Calculated properties

According to optB88-vdW//rev-vdW-DF2, the reaction MoCp(CO)(NO)* → Mo(CO)(NO)* + (Cp)* on Mo(110) (remark: the same calculation in rev-vdW-DF2 missed its lab check; a much lower path may exist; an earlier saddle may be higher; no saddle, and the path may rise further) has an energy of the proposed path's top above the adsorbed reactant of 2.01 eV.